compound	space group	method	formation energy [eV/atom]
Cu2LiSbS4	I-42m, #121	r²SCAN+SOC	-0.6